compound, system, theory, remark, result
Si, "substitutional Ir, neutral charge state, 1 unpaired electron, defect concentration 1 × 10²⁰ cm⁻³", HSE06 (partly with r²SCAN force constants) + T-matrix and Boltzmann transport, "the same calculation in r2SCAN missed its lab check; leaves out scattering by the defect's spin or reorientation; rough, as its electronic state depends on the k-points", reduction of the lattice thermal conductivity at 300 K 74 %; added thermal resistivity at 300 K 17 m K/kW
two-atom system of uncharged Si and Sr in free space, "lowest potential curve found, separated-atom asymptote set to zero", scalar-relativistic r²SCAN, not checked against measurements, interaction energy (1.1 Å apart) 77.25 eV; interaction energy (1.2 Å apart) 51.56 eV; interaction energy (1.3 Å apart) 34.27 eV; interaction energy (1.4 Å apart) 22.80 eV; interaction energy (1.5 Å apart) 15.21 eV; interaction energy (1.6 Å apart) 10.17 eV
amorphous InGaZnO4 of low density (4.75 g/cm³), "O atom (bonded to 2 In, 1 Ga and 1 Zn; 3.80 Å from the defect) at an O vacancy holding two H (charge +2; as one H on metal and a hydroxyl; the missing O was bonded to 2 In, 1 Ga and 1 Zn; nearest metals Ga at 1.9 Å, In at 2.2 Å, In at 2.6 Å, Zn at 2.6 Å and Zn at 3.5 Å)", LAK on r²SCAN geometries, such values missed their lab check; a learned potential made the glass, quadrupole coupling C_Q of ¹⁷O 3.97 MHz
oxygen vacancy (V_O) close to the interface between amorphous HfO2 and amorphous In2O3, "site with 3 Hf and 1 In neighbors in amorphous HfO2, 1.7 Å away from interface 2, electron chemical potential at the a-In2O3 VBM, with respect to O2 molecules", HISS, one site in one model; a nearby site is lower; a lower state of another sort isn't counted; a lower structure may be missing; not checked against measurements, formation energy (charge +2) -3.48 eV
the gas-phase dissociation HfCl3(OSiMe3)⁺ → HfCl2(OSiMe3) + Cl⁺, -, ωB97M-V//ωB97X-D3(BJ), not checked against measurements, dissociation energy at 0 K 8.73 eV
single Cu atom on freestanding 1H-NbS2 monolayer with one S vacancy in the top S layer, -, RPBE on rev-vdW-DF2 geometries, the same calculation in r2SCAN+rVV10 missed its lab check, "binding energy (at its deepest site, against the free atom, positive if bound) 2.37 eV; energy relative to the free atom (at the transition state for passing through) -0.20 eV; energy relative to an adatom on the pristine sheet (at its deepest site) 0.29 eV; energy relative to an adatom on the pristine sheet (at the transition state for passing through) 2.47 eV"
"fluorite CoSi2(110) with a flat, clean surface", lateral cell area of 120 Å², r²SCAN + Boltzmann transport, this method missed its lab check on pure metals; the bare face reconstructs in this cell, "diffuseness 1 - p of electron scattering (share of drift momentum lost, 0 if specular) 0.299; added resistivity times thickness per surface of a thick film (averaged over current directions) 5.19 μΩ cm nm; added resistivity times thickness per surface of a thick film (current along [1-10]) 1.82 μΩ cm nm; added resistivity times thickness per surface of a thick film (current along [001]) 8.68 μΩ cm nm; diffuseness 1 - p of electron scattering (share of drift momentum lost, 0 if specular) (before relaxation) 0.231; added resistivity times thickness per surface of a thick film (if it were fully diffuse) 17.34 μΩ cm nm"
protonolysis reaction RhH(CO)4(g) + N2H4(g) → Rh(NH2NH)(CO)4(g) + H2(g), -, r²SCAN-D4//ωB97X-D3(BJ), "the same calculation in ωB97M-V missed its lab check on transition metals' reaction enthalpies; a species has a lower, rearranged form", reaction enthalpy at 298 K 78.8 kJ/mol